According to a learned potential, harmonic, on a structure that the potential relaxed and DFT didn't, ScRh3B2 [P-62m] (element: Sc) has a lowest optical phonon at Γ (negative if imaginary) by a learned potential of 54 cm⁻¹, a highest phonon at Γ without the LO shift by a learned potential of 646 cm⁻¹, a lowest phonon among the waves that double the cell (negative if imaginary) by a learned potential of 8 cm⁻¹ and a top of the phonon spectrum by a learned potential of 750 cm⁻¹. According to a learned potential, harmonic, on a structure that the potential relaxed and DFT didn't, Ti3N2H [R3m] has a lowest optical phonon at Γ (negative if imaginary) by a learned potential of 174 cm⁻¹, a highest phonon at Γ without the LO shift by a learned potential of 1605 cm⁻¹, a lowest phonon among the waves that double the cell (negative if imaginary) by a learned potential of 83 cm⁻¹, a most imaginary phonon (negative, or 0 if there is none) by a learned potential of 0 cm⁻¹, a top of the phonon spectrum by a learned potential of 1616 cm⁻¹ and a mean phonon frequency by a learned potential of 556 cm⁻¹. At the a learned potential, harmonic, on a structure that the potential relaxed and DFT didn't level, PbBa2BrCl5 [Cm] shows a lowest optical phonon at Γ (negative if imaginary) by a learned potential of 25 cm⁻¹, a highest phonon at Γ without the LO shift by a learned potential of 203 cm⁻¹, a lowest phonon among the waves that double the cell (negative if imaginary) by a learned potential of 18 cm⁻¹, a most imaginary phonon (negative, or 0 if there is none) by a learned potential of 0 cm⁻¹, a top of the phonon spectrum by a learned potential of 218 cm⁻¹ and a mean phonon frequency by a learned potential of 116 cm⁻¹. At the PET-OMAD, harmonic (on a structure that the potential relaxed and DFT didn't) level, BaB2Te4 [I422] (element: Ba) shows a lowest optical phonon at Γ (negative if imaginary) by a learned potential of 24 cm⁻¹, a highest phonon at Γ without the LO shift by a learned potential of 625 cm⁻¹, a lowest phonon among the waves that double the cell (negative if imaginary) by a learned potential of 21 cm⁻¹, a most imaginary phonon (negative, or 0 if there is none) by a learned potential of 0 cm⁻¹, a top of the phonon spectrum by a learned potential of 629 cm⁻¹ and a mean phonon frequency by a learned potential of 214 cm⁻¹. At the a learned potential, harmonic, on a structure that the potential relaxed and DFT didn't level, Ta2Co3NiH [Cm] (element: H) shows a lowest optical phonon at Γ (negative if imaginary) by a learned potential of 34 cm⁻¹, a highest phonon at Γ without the LO shift by a learned potential of 1358 cm⁻¹, a lowest phonon among the waves that double the cell (negative if imaginary) by a learned potential of 45 cm⁻¹, a most imaginary phonon (negative, or 0 if there is none) by a learned potential of 0 cm⁻¹, a top of the phonon spectrum by a learned potential of 1358 cm⁻¹ and a mean phonon frequency by a learned potential of 331 cm⁻¹. At the PET-MAD, harmonic (on a structure that the potential relaxed and DFT didn't) level, CaMo2H6 [I4/mmm] (element: H) shows a lowest optical phonon at Γ (negative if imaginary) by a learned potential of 157 cm⁻¹, a highest phonon at Γ without the LO shift by a learned potential of 1407 cm⁻¹, a lowest phonon among the waves that double the cell (negative if imaginary) by a learned potential of 63 cm⁻¹, a most imaginary phonon (negative, or 0 if there is none) by a learned potential of 0 cm⁻¹, a top of the phonon spectrum by a learned potential of 1417 cm⁻¹ and a mean phonon frequency by a learned potential of 847 cm⁻¹. At the PET-OMat, harmonic, on a structure that the potential relaxed and DFT didn't level, LiVH4 [P4/mmm] (element: H) shows a lowest optical phonon at Γ (negative if imaginary) by a learned potential of 288 cm⁻¹, a highest phonon at Γ without the LO shift by a learned potential of 1398 cm⁻¹, a lowest phonon among the waves that double the cell (negative if imaginary) by a learned potential of 97 cm⁻¹, a most imaginary phonon (negative, or 0 if there is none) by a learned potential of 0 cm⁻¹, a top of the phonon spectrum by a learned potential of 1419 cm⁻¹ and a mean phonon frequency by a learned potential of 802 cm⁻¹. At the a learned potential, harmonic, on a structure that the potential relaxed and DFT didn't level, BiPdBa2S [P63/mmc] shows a lowest optical phonon at Γ (negative if imaginary) by a learned potential of 32 cm⁻¹, a highest phonon at Γ without the LO shift by a learned potential of 186 cm⁻¹, a lowest phonon among the waves that double the cell (negative if imaginary) by a learned potential of 19 cm⁻¹, a most imaginary phonon (negative, or 0 if there is none) by a learned potential of 0 cm⁻¹, a top of the phonon spectrum by a learned potential of 194 cm⁻¹ and a mean phonon frequency by a learned potential of 103 cm⁻¹. At the a learned potential, harmonic, on a structure that the potential relaxed and DFT didn't level, ReGdH9 [P-6m2] (element: H) shows a lowest optical phonon at Γ (negative if imaginary) by a learned potential of 93 cm⁻¹, a highest phonon at Γ without the LO shift by a learned potential of 2142 cm⁻¹, a lowest phonon among the waves that double the cell (negative if imaginary) by a learned potential of 56 cm⁻¹, a most imaginary phonon (negative, or 0 if there is none) by a learned potential of 0 cm⁻¹, a top of the phonon spectrum by a learned potential of 2142 cm⁻¹ and a mean phonon frequency by a learned potential of 955 cm⁻¹. According to a learned potential, harmonic, on a structure that the potential relaxed and DFT didn't, BaS2C2N2 [C2/c] has a lowest optical phonon at Γ (negative if imaginary) by a learned potential of 53 cm⁻¹, a highest phonon at Γ without the LO shift by a learned potential of 2089 cm⁻¹, a lowest phonon among the waves that double the cell (negative if imaginary) by a learned potential of 21 cm⁻¹, a most imaginary phonon (negative, or 0 if there is none) by a learned potential of 0 cm⁻¹, a top of the phonon spectrum by a learned potential of 2147 cm⁻¹ and a mean phonon frequency by a learned potential of 440 cm⁻¹. At the a learned potential, harmonic, on a structure that the potential relaxed and DFT didn't level, PdCuH [P213] (element: H) shows a lowest optical phonon at Γ (negative if imaginary) by a learned potential of 71 cm⁻¹, a highest phonon at Γ without the LO shift by a learned potential of 834 cm⁻¹, a lowest phonon among the waves that double the cell (negative if imaginary) by a learned potential of 37 cm⁻¹, a most imaginary phonon (negative, or 0 if there is none) by a learned potential of 0 cm⁻¹, a top of the phonon spectrum by a learned potential of 878 cm⁻¹ and a mean phonon frequency by a learned potential of 313 cm⁻¹. According to a learned potential, harmonic, on a structure that the potential relaxed and DFT didn't, Pd2LiH2 [I4/mmm] (element: Pd) has a lowest optical phonon at Γ (negative if imaginary) by a learned potential of 67 cm⁻¹, a highest phonon at Γ without the LO shift by a learned potential of 827 cm⁻¹, a lowest phonon among the waves that double the cell (negative if imaginary) by a learned potential of 39 cm⁻¹, a most imaginary phonon (negative, or 0 if there is none) by a learned potential of 0 cm⁻¹, a top of the phonon spectrum by a learned potential of 863 cm⁻¹ and a mean phonon frequency by a learned potential of 393 cm⁻¹.